Relaxed structures from a DFT study of Pt on Si's site next to interstitial Na in Si (Fd-3m)

They can include metastable forms, forms that only their symmetry keeps from distorting, and reference structures, such as a clean host or a free molecule. Many lattices were held, and may come from another functional. Learned potentials proposed many of the starting structures, and made any amorphous part.

A supercell with the defect (1 Na, 1 Pt and 215 Si atoms, charge +1), relaxed in r2SCAN:
217
Lattice="16.3327 0 0 0 0 16.3327 0 -16.3327 0" pbc="T T T"
Si 0.679 -15.657 0.679
Si 11.572 -15.651 0.679
Si 6.127 -15.643 0.671
Si 3.4 -12.921 0.671
Si 8.848 -12.928 0.678
Si 14.29 -12.934 0.684
Si 0.674 -10.213 0.693
Si 6.12 -10.207 0.682
Si 11.567 -10.21 0.683
Si 3.397 -7.488 0.687
Si 8.844 -7.485 0.683
Si 14.285 -7.491 0.692
Si 0.674 -4.767 0.687
Si 6.123 -4.763 0.682
Si 11.576 -4.762 0.677
Si 3.4 -2.04 0.68
Si 8.856 -2.038 0.671
Si 14.293 -2.044 0.68
Si 4.768 -14.263 2.014
Si 10.213 -14.287 2.037
Si 15.655 -14.291 2.041
Si 7.488 -11.566 2.033
Si 12.932 -11.568 2.043
Si 4.761 -8.845 2.045
Si 10.211 -8.843 2.041
Si 2.04 -6.122 2.045
Si 7.486 -6.12 2.042
Si 12.94 -6.123 2.049
Si 4.767 -3.396 2.037
Si 10.224 -3.397 2.027
Si 15.651 -3.401 2.043
Si 2.043 -0.677 2.04
Si 7.497 -0.669 2.023
Si 12.937 -0.678 2.038
Si 2.039 -11.564 2.051
Si 15.651 -8.846 2.053
Si 14.296 -15.652 3.402
Si 3.402 -15.605 3.356
Si 8.853 -15.646 3.397
Si 0.679 -12.929 3.407
Si 6.127 -12.921 3.392
Si 11.572 -12.929 3.402
Si 3.404 -10.195 3.418
Si 8.851 -10.212 3.392
Si 14.291 -10.208 3.409
Si 0.684 -7.48 3.413
Si 6.12 -7.481 3.402
Si 11.58 -7.486 3.399
Si 3.401 -4.757 3.397
Si 8.866 -4.756 3.377
Si 14.308 -4.761 3.42
Si 0.677 -2.041 3.398
Si 6.135 -2.023 3.377
Si 11.578 -2.039 3.397
Si 7.476 -8.862 4.745
Si 10.225 -6.112 4.744
Si 7.523 -3.376 4.718
Si 4.788 -0.6 4.683
Si 2.043 -14.289 4.759
Si 7.497 -14.272 4.751
Si 12.937 -14.288 4.761
Si 4.761 -11.572 4.759
Si 10.215 -11.563 4.76
Si 15.654 -11.567 4.766
Si 2.036 -8.827 4.788
Si 12.937 -8.842 4.768
Si 4.759 -6.111 4.761
Si 15.679 -6.122 4.793
Si 2.046 -3.393 4.757
Si 12.936 -3.4 4.763
Si 10.222 -0.671 4.754
Si 15.655 -0.681 4.764
Si 6.148 -4.719 6.045
Si 3.387 -1.909 5.993
Si 0.676 -15.647 6.124
Si 6.135 -15.626 6.106
Si 11.578 -15.647 6.122
Si 3.4 -12.93 6.123
Si 8.856 -12.921 6.121
Si 14.293 -12.929 6.126
Si 0.679 -10.207 6.135
Si 6.125 -10.22 6.119
Si 11.581 -10.213 6.126
Si 8.899 -7.539 6.066
Si 14.3 -7.484 6.136
Si 11.578 -4.764 6.124
Si 8.861 -2.029 6.112
Si 14.295 -2.042 6.125
Si 3.412 -7.452 6.164
Si 0.727 -4.75 6.174
Si 4.708 -3.233 7.322
Si 7.545 -6.194 7.396
Si 4.767 -14.287 7.479
Si 10.225 -14.276 7.479
Si 15.651 -14.292 7.484
Si 2.035 -11.579 7.488
Si 7.486 -11.572 7.484
Si 12.934 -11.574 7.487
Si 4.744 -8.876 7.477
Si 10.221 -8.861 7.492
Si 15.635 -8.867 7.493
Si 12.932 -6.126 7.489
Si 10.22 -3.391 7.474
Si 15.649 -3.407 7.49
Si 2.046 -0.672 7.475
Si 12.936 -0.68 7.483
Si 7.525 -0.633 7.459
Si 2.03 -6.147 7.603
Pt 3.423 -4.668 8.748
Si 14.307 -15.669 8.843
Si 3.401 -15.646 8.84
Si 8.867 -15.625 8.84
Si 0.674 -12.937 8.85
Si 6.124 -12.932 8.846
Si 11.576 -12.927 8.845
Si 8.831 -10.201 8.845
Si 6.062 -7.508 8.842
Si 11.573 -7.49 8.85
Na 6.099 -4.753 8.837
Si 8.886 -4.762 8.846
Si 0.725 -2.088 8.831
Si 6.151 -1.959 8.803
Si 11.578 -2.041 8.847
Si 3.388 -10.225 8.856
Si 14.281 -10.221 8.856
Si 0.65 -7.524 8.881
Si 14.292 -4.771 8.854
Si 2.04 -14.294 10.205
Si 7.487 -14.291 10.204
Si 12.94 -14.299 10.206
Si 4.76 -11.579 10.21
Si 10.201 -11.568 10.209
Si 15.639 -11.586 10.212
Si 2.008 -8.896 10.229
Si 12.922 -8.857 10.214
Si 7.461 -8.84 10.219
Si 10.216 -6.132 10.215
Si 15.63 -6.144 10.226
Si 2.032 -3.515 10.225
Si 12.932 -3.406 10.209
Si 4.761 -0.677 10.194
Si 10.225 -0.661 10.195
Si 15.678 -0.708 10.205
Si 4.481 -6.181 10.259
Si 7.546 -3.312 10.278
Si 3.413 -2.08 11.533
Si 0.684 -15.663 11.563
Si 6.121 -15.651 11.564
Si 11.58 -15.649 11.57
Si 3.397 -12.937 11.572
Si 8.845 -12.933 11.568
Si 14.285 -12.942 11.574
Si 0.654 -10.242 11.589
Si 6.115 -10.219 11.575
Si 11.558 -10.213 11.573
Si 8.835 -7.484 11.567
Si 14.273 -7.5 11.584
Si 0.653 -4.797 11.603
Si 6.06 -4.76 11.59
Si 11.573 -4.766 11.573
Si 14.3 -2.053 11.567
Si 8.899 -1.983 11.623
Si 3.33 -7.584 11.665
Si 4.761 -14.294 12.928
Si 10.211 -14.29 12.926
Si 15.651 -14.303 12.929
Si 2.036 -11.585 12.94
Si 7.486 -11.574 12.931
Si 12.925 -11.574 12.932
Si 15.641 -8.858 12.941
Si 10.197 -8.849 12.932
Si 7.46 -6.136 12.922
Si 12.922 -6.131 12.941
Si 10.221 -3.409 12.944
Si 15.637 -3.411 12.948
Si 2.037 -0.705 12.91
Si 7.476 -0.662 12.946
Si 12.937 -0.685 12.925
Si 4.767 -8.89 12.973
Si 2.009 -6.145 12.977
Si 4.743 -3.394 12.958
Si 3.404 -15.668 14.278
Si 14.291 -15.659 14.291
Si 8.851 -15.642 14.296
Si 0.674 -12.943 14.296
Si 6.12 -12.931 14.29
Si 11.567 -12.933 14.293
Si 3.389 -10.231 14.314
Si 8.841 -10.21 14.293
Si 14.282 -10.217 14.3
Si 0.655 -7.505 14.324
Si 6.115 -7.492 14.302
Si 11.558 -7.49 14.296
Si 3.388 -4.773 14.307
Si 8.831 -4.762 14.284
Si 14.282 -4.773 14.303
Si 0.68 -2.053 14.289
Si 6.125 -2.037 14.302
Si 11.581 -2.043 14.296
Si 2.039 -14.302 15.648
Si 7.488 -14.283 15.649
Si 10.215 -0.677 15.646
Si 15.654 -0.684 15.649
Si 12.932 -14.293 15.651
Si 4.763 -11.573 15.656
Si 10.208 -11.568 15.651
Si 15.65 -11.574 15.657
Si 2.036 -8.856 15.667
Si 7.486 -8.848 15.657
Si 12.925 -8.849 15.657
Si 4.759 -6.127 15.661
Si 10.201 -6.126 15.651
Si 15.639 -6.129 15.669
Si 2.035 -3.405 15.662
Si 7.485 -3.402 15.655
Si 12.934 -3.405 15.656
Si 4.761 -0.677 15.655
